Calculated properties

Q: What does RPBE//rev-vdW-DF2 give for the reaction Ru(cymene)(chd)* + O* → Ru(chd)* + cyclo[C(CH(CH3)2)CH(O)CHC(CH3)CHCH]* on Ru(0001) precovered with 5.0 O per nm² (1.59 nm² cell, chd: 1,3-cyclohexadiene, cymene: p-cymene) (remark: only an estimate, as no saddle converged; the clean surface's cell may differ in width; the clean surface's value is doubtful)?
A: The transition-state energy relative to that on the clean surface, both referenced to the gas phase is 1.07 eV.